Calculated properties

compound; space group; case; theory; remark; result
single C-for-Ta substitution in the uppermost atomic plane of Ta(110); -; relaxed C position: off-site; r2SCAN+rVV10 on rescaled rev-vdW-DF2 geometries; the same calculation in rev-vdW-DF2 missed its lab check on pure metals; "substitution energy (C taken from gaseous CH4 minus 2 H2, Ta returned to solid Ta) 1.44 eV; segregation energy (from the like site 4.6 Å deep, negative if this site is favored) -1.68 eV"
CCCCC adsorbate on Mo3Si(110), Si-terminated; -; -; optB88-vdW//rev-vdW-DF2; the same calculation in rev-vdW-DF2 missed its lab check; formation energy (against CH4(g) and H2(g)) 8.48 eV
unmodified α-MoO3(010) surface; -; ligand transfer O* + SOCl2 → O-SOCl* + Cl*, which hands Cl to a top Mo atom (originally bonded to 6 O), lateral cell area of 1.29 nm²; transition-state theory on r2SCAN+rVV10; "not checked against measurements; a lower path may exist; the slab may be too thin"; "log10 of the rate of crossing the barrier in s⁻¹ (from the gas at 1 Torr, per free site, 150 °C) -18.7; log10 of the rate of crossing the barrier in s⁻¹ (from the gas at 1 Torr, per free site, 250 °C) -15.1; log10 of the rate of crossing the barrier in s⁻¹ (from the gas at 1 Torr, per free site, 350 °C) -12.6; log10 of the rate constant of crossing the barrier in s⁻¹ (from the adsorbed state, 150 °C) -10.2; log10 of the rate constant of crossing the barrier in s⁻¹ (from the adsorbed state, 250 °C) -6.1; log10 of the rate constant of crossing the barrier in s⁻¹ (from the adsorbed state, 350 °C) -3.3"
ZnO:Sn (P63mc, [Sn] = 2.6×10²¹ cm⁻³, 6.25% of Zn sites); -; neutral dopants in a periodic supercell, undoped r2SCAN lattice parameters, without SOC; r²SCAN; "not checked against measurements; one dopant per cell can't show mixed charge states"; number of free carriers per dopant in the host's bands 0.00
aqueous cleavage of the Si-N bond of SiF2-NH in the ring SiF2NH(SiH2NH)2 (a cluster model of silicon nitride) by F⁻; -; explicit solvation by 3 further H2O, 1 mol dm⁻³ etchant, by an associative mechanism; ωB97M-V/C-PCM//B3LYP-D4; this method missed its lab check; "Gibbs energy of the third intermediate relative to the separated reactants (adduct, 25 °C) -4.0 kJ/mol; Gibbs energy of the fourth transition state relative to the separated reactants (Si-N breaks, 25 °C) -1.4 kJ/mol; Gibbs energy of the product complex relative to the separated reactants (25 °C) -47.4 kJ/mol"
gas-phase abstraction MoH2Cp2 + CH3 → MoHCp2 + CH4; -; -; r2SCAN-D4//ωB97X-D3(BJ); the same calculation in ωB97M-V missed its lab check on activation energies; activation enthalpy at 298 K (from separated reactants, doublet path) 0.6 kJ/mol
thermal ALD of Al3Sc on Al/Sc-terminated Al3Sc(111) from Sc(N(CH3)2)3, then AlCl3, then H2; -; doses: 10 Pa for 2 s then 100 Pa for 10 s then 100 Pa for 10 s, with 5 s purges; a mean-field microkinetic model on RPBE//rev-vdW-DF2 (worse than guessing on published processes); "this model missed its lab check; growth from the precursor alone may be false; the model has no sink for the precursor's carbon, so any that stays limits growth; saturation is unsure, as dense layers rebuild the surface; no growth of Al3Sc, with solid C favoured; that may be false, as this functional puts deposition too far uphill"; "net Al growth per cycle (200 °C) -0.31 atoms/nm²; net Sc growth per cycle (200 °C) -0.10 atoms/nm²"
InGaZnO4; P2/m; Al on Ga's site next to a vacancy of Zn, Ga and Zn ordered in rows, charge -1, spin 1/2, about C1 symmetry, nucleus: O with 1 Ga at 1.90 Å and 1 Zn at 1.99 Å, with the most spin; r2SCAN on HSE06 geometries; "this charge is never the stable one; in a test radical the isotropic part was over 25% off the all-electron value"; "isotropic ¹⁷O hyperfine coupling a -90.5 MHz; axial ¹⁷O hyperfine coupling b (A∥ = a + 2b) -112 MHz"
amorphous In-Ga-Zn oxide (In:Ga:Zn = 2:1:3); -; "Zn atom (bonded to 4 O; 3.82 Å from the defect) at an O vacancy holding one H (charge +1; as H on metal; the missing O was bonded to 1 In, 2 Ga and 1 Zn; nearest metals Ga at 1.8 Å, Zn at 2.0 Å, Ga at 2.3 Å, In at 2.6 Å and In at 3.3 Å)"; LAK on r2SCAN geometries; "such values missed their lab check; a learned potential made the glass"; quadrupole coupling C_Q of ⁶⁷Zn -32.0 MHz
initially bare Ge(100), with buckled dimers (p(2×2)), after adsorbing 6.3 HCl per nm²; -; 1.28 nm² cell; RPBE//r2SCAN+rVV10; "a rebuilt layer, which a real surface needn't reach; r2SCAN+rVV10 missed its lab check on level shifts"; shift of the vacuum level from the unmodified surface (against the potential deep in the slab) 1.06 eV
unfunctionalized Cu2O(111); -; ordered monolayer of the carboxylic acid C12H24O2 (R-COOH → RCOO* + H*, R = undecyl, H* on a surface anion); BEEF-vdW on rev-vdW-DF2 geometries; "this kind of calculation missed its lab check; a non-stoichiometric surface may be more stable; at one density or more, not every molecule is bonded to the surface; at one density or more, protons moved, so the layer isn't quite the equation's product; at one density or more, includes a rearrangement of the surface"; packing density with the lowest energy per molecule (out of 3.23 and 4.84) 3.23 molecules/nm²
TiH(CH3)Cl2 adsorbate on Al3Ti(110), Al-terminated; -; -; optB88-vdW//rev-vdW-DF2; the same calculation in rev-vdW-DF2 missed its lab check; formation energy (against Ti(s), CH4(g), HCl(g) and H2(g)) -4.11 eV
wz-AlN with a cation-site Lu concentration of 8.33%; -; (0001) film, +1% biaxial strain, one Al44Lu4N48 SQS; r²SCAN; the same calculation in r2SCAN+rVV10 missed its lab check; electromechanical coupling kt² 11.2 %
reaction PF3(a) → PF2(a) + F(a) on IrSi(011), Si termination, b < a < c axis convention; -; -; harmonic transition-state theory on rev-vdW-DF2; this method missed its lab check on barriers; "log10 of the forward rate constant in s⁻¹ (200 °C) 8.4; log10 of the forward rate constant in s⁻¹ (300 °C) 9.0; log10 of the forward rate constant in s⁻¹ (400 °C) 9.5; log10 of the backward rate constant in s⁻¹ (300 °C, per site at unit coverages) -1.1; log10 of the reaction probability per collision from the gas (300 °C) 0.0"
8-formula-unit cell of α-PbO2-phase TiO2 containing 2 Sc and 1 W in place of Ti atoms; -; energetically preferred among sampled configurations, mechanically free; r2SCAN+rVV10; "this method missed its lab check; these methods wrongly put other TiO2 phases below rutile; the α-PbO2-type cell's phonons weren't tested"; energy relative to the rutile phase -65.1 meV per formula unit
a-TiO2; -; one H2 molecule; transition-state theory on PBE0-D3(BJ) on r2SCAN+rVV10 geometries; "not checked against measurements; a learned potential made the glass; for the intact gas, which may also react with the glass; uncertain by an order of magnitude or more; a real film may be far more permeable; in some cells a lower path may be missing"; "log10 of the permeability in mol/(m s Pa) (dilute gas, 25 °C, median over 5 cells) -39.2; log10 of the permeability in mol/(m s Pa) (dilute gas, 200 °C, median over 5 cells) -29.7; log10 of the permeability in mol/(m s Pa) (dilute gas, 400 °C, median over 5 cells) -24.9"
hydroxylated α-Al2O3(0001), with 15.3 bridging OH per nm²; -; intact adsorbed TaF5, coverage 0.73 per nm²; r2SCAN on r2SCAN+rVV10 geometries; a bond of the surface opens; shift of the vacuum level by the adsorbate (relative to the adsorbate-free surface) 1.15 eV
SiO2 (amorphous, densified); -; one CO2 molecule, static geometry at the minimum-energy site of one simulation cell, centre 2.66 Å from the closest atom of the guest-free glass, closest contact C···O = 2.73 Å; r2SCAN+rVV10; the glass is a bond-switching model; "Bader charge of the molecule -0.03 e; longest bond length in the molecule 1.170 Å; largest displacement of an atom of the glass 0.17 Å; strain energy of the glass 0.05 eV"
clean Cu(111) surface; -; C atom (bonded to H and 2 O) of intact adsorbed HCOOH, at a coverage of 1.14/nm²; r2SCAN ΔSCF on r2SCAN+rVV10 geometries; not checked against measurements; "core-level C 1s binding-energy shift (relative to C bonded to H and 2 O in gaseous HCOOH, after adding the adsorbate-free surface's work function) -3.20 eV; initial-state part of the C 1s shift (relative to C bonded to H and 2 O in gaseous HCOOH, after adding the adsorbate-free surface's work function) 1.28 eV; final-state (screening) part of the C 1s shift (relative to C bonded to H and 2 O in gaseous HCOOH, after adding the adsorbate-free surface's work function) -4.48 eV"
cyclo[C(CHCH3)CHCHCHCH](ads) + O(ads) → cyclo[C(CHCH2)CHCHCHCH](ads) + OH(ads) on Mo(110); -; -; harmonic transition-state theory on optB88-vdW//rev-vdW-DF2; the same calculation in rev-vdW-DF2 missed its lab check on barriers; "log10 of the forward rate constant in s⁻¹ (200 °C, per site at unit coverages) 1.5; log10 of the forward rate constant in s⁻¹ (300 °C, per site at unit coverages) 3.5; log10 of the forward rate constant in s⁻¹ (400 °C, per site at unit coverages) 4.9; log10 of the backward rate constant in s⁻¹ (300 °C, per site at unit coverages) 7.2"
gaseous HfH3Cl; -; name: chlorotrihydridohafnium; ωB97M-V//ωB97X-D3(BJ); -; "change in the cation's energy on relaxing from the neutral's geometry (the cation is rearranged) -2.17 eV; change in the anion's energy on relaxing from the neutral's geometry -0.16 eV"
vacant O site near the boundary between non-crystalline HfO2 and non-crystalline In3GaZn2O8; -; at a depth of 0.5 Å in amorphous In3GaZn2O8 from interface 1; r²SCAN; "one site in one model; the glass itself may hold the carrier; a lower structure may be missing; the same calculation in HSE06 missed its lab check"; transition level above valence band of amorphous In3GaZn2O8 (+2/0) 0.87 eV
gaseous Pt(allyl)2; -; name: bis(allyl)platinum; ωB97M-V//ωB97X-D3(BJ); not checked against measurements; "vertical ionization energy 7.88 eV; adiabatic ionization energy 7.50 eV"
regular As-As bond near the Al2O3/As-terminated GaAs(001) interface; -; 1.0 Å into the GaAs from interface 1, the upper As-terminated (001) face of GaAs against Al2O3, total charge 0, reaction: As-As + H2 → As-H + H-As; HSE06 + transition-state theory with a kT/h prefactor; "one path at one site in one model; not checked against measurements"; "log10 of the zero-point-corrected forward rate per second (at 125 °C) -5.4; log10 of the zero-point-corrected forward rate per second (at 400 °C) 2.3; log10 of the zero-point-corrected reverse rate per second (at 125 °C) 0.5; log10 of the zero-point-corrected reverse rate per second (at 400 °C) 5.8"